Computed values

Task: estimate the PET-OMat-S (machine-learned potential) result for Au2GaZr3 (P4/mmm).
Answer: elastic constant C44 68.27 GPa, Poisson's ratio (Hill average) 0.380, longitudinal speed of sound in a polycrystal 3.878 km/s, transverse speed of sound in a polycrystal 1.708 km/s and elastic Debye temperature 213.8 K

Task: estimate the PBEsol result for Cs3IO (Pm-3m).
Answer: elastic constant C44 7.67 GPa, Poisson's ratio (Hill average) 0.263, longitudinal speed of sound in a polycrystal 2.531 km/s, transverse speed of sound in a polycrystal 1.435 km/s and elastic Debye temperature 139.8 K

Q: What does HISS give for Ag3KSe4Zr (P-43m)?
A: The elastic constant C44 is 3.35 GPa and the Poisson's ratio (Hill average) is 0.400.

Task: estimate the PET-OMat-S (machine-learned potential) result for Ta2WTi2C5 (P3m1) (remark: doubtful: the cell is unstable against strain in DFT).
Answer: elastic constant C44 9.98 GPa and Poisson's ratio (Hill average) 0.381

Task: estimate the HSE06 result for CuTi2W (Fm-3m).
Answer: elastic constant C44 75.14 GPa, Poisson's ratio (Hill average) 0.328, longitudinal speed of sound in a polycrystal 5.253 km/s, transverse speed of sound in a polycrystal 2.659 km/s and elastic Debye temperature 360.0 K

Q: What does MACE-MPA-0 (machine-learned potential) give for V4MoAl (P4/mmm)?
A: The elastic constant C44 is 12.91 GPa, the Poisson's ratio (Hill average) is 0.414, the longitudinal speed of sound in a polycrystal is 5.848 km/s, the transverse speed of sound in a polycrystal is 2.242 km/s and the elastic Debye temperature is 314.3 K.

Q: What does MACE-MPA-0 (machine-learned potential) give for AlPSe4 (I-4)?
A: The elastic constant C44 is 15.72 GPa, the Poisson's ratio (Hill average) is 0.250, the longitudinal speed of sound in a polycrystal is 2.967 km/s, the transverse speed of sound in a polycrystal is 1.712 km/s and the elastic Debye temperature is 186.2 K.

Q: What does PET-OMAD-S (machine-learned potential) give for Ca2LiNTe (P4/mmm)?
A: The elastic constant C44 is 49.69 GPa, the Poisson's ratio (Hill average) is 0.180, the longitudinal speed of sound in a polycrystal is 5.485 km/s, the transverse speed of sound in a polycrystal is 3.427 km/s and the elastic Debye temperature is 416.7 K.

Q: What does MACE-MPA-0 (machine-learned potential) give for BeCd4S4Se (R3m)?
A: The elastic constant C44 is 10.59 GPa, the Poisson's ratio (Hill average) is 0.390, the longitudinal speed of sound in a polycrystal is 3.929 km/s, the transverse speed of sound in a polycrystal is 1.672 km/s and the elastic Debye temperature is 193.4 K.

Task: estimate the rigid-ion Morse (force field) result for Mg3O7Zn4 (R3m).
Answer: elastic constant C44 29.71 GPa, Poisson's ratio (Hill average) 0.385, longitudinal speed of sound in a polycrystal 6.404 km/s, transverse speed of sound in a polycrystal 2.770 km/s and elastic Debye temperature 408.7 K

Q: What does PBEsol give for Pd2PtTi (P4/mmm)?
A: The elastic constant C44 is 137.4 GPa, the Poisson's ratio (Hill average) is 0.287, the longitudinal speed of sound in a polycrystal is 5.406 km/s, the transverse speed of sound in a polycrystal is 2.957 km/s and the elastic Debye temperature is 402.1 K.

Task: estimate the HSE06 result for MnIrTe (F-43m).
Answer: elastic constant C44 36.75 GPa, largest spin moment on one atom 4.294 μB, Poisson's ratio (Hill average) 0.373, longitudinal speed of sound in a polycrystal 4.009 km/s, transverse speed of sound in a polycrystal 1.803 km/s and elastic Debye temperature 224.8 K

Q: What does PET-OMAD-S (machine-learned potential) give for MoPd5 (P-62m)?
A: The elastic constant C44 is 56.91 GPa, the Poisson's ratio (Hill average) is 0.354, the longitudinal speed of sound in a polycrystal is 5.166 km/s, the transverse speed of sound in a polycrystal is 2.453 km/s and the elastic Debye temperature is 336.8 K.

Q: What does HSE06 give for AuPdScZn (F-43m)?
A: The elastic constant C44 is 48.01 GPa and the Poisson's ratio (Hill average) is 0.387.

Task: estimate the SevenNet-l3i5 (machine-learned potential) result for AgHg2InSe4 (I-42m).
Answer: elastic constant C44 18.19 GPa, Poisson's ratio (Hill average) 0.365, longitudinal speed of sound in a polycrystal 3.029 km/s, transverse speed of sound in a polycrystal 1.397 km/s and elastic Debye temperature 150.8 K

Q: What does PET-OMat-S (machine-learned potential) give for N3Ta2Zr (P-62c)?
A: The elastic constant C44 is 163.6 GPa, the Poisson's ratio (Hill average) is 0.253, the longitudinal speed of sound in a polycrystal is 6.480 km/s, the transverse speed of sound in a polycrystal is 3.728 km/s and the elastic Debye temperature is 537.3 K.